DFT results

When anhydrite III (anhydrous calcium sulfate) (space group P6$_{2}$22) is calculated with DD-r²SCANH, the E$_{g}$^dir − E$_{g}$ (DD-r2SCANH) is 0.00 eV. When LaAlH$_{6}$ (space group R-3m) is calculated with r²SCAN+rVV10, the mean atomic volume is 9.6 Å3/atom. We ran PBE on CsVF3 (space group P63/mmc) and found that its formation energy is -2.62 eV atom⁻¹. When K2LiAs (space group Cmcm) is calculated with r2SCAN, the net magnetic moment μ is 0.00 μB per atom.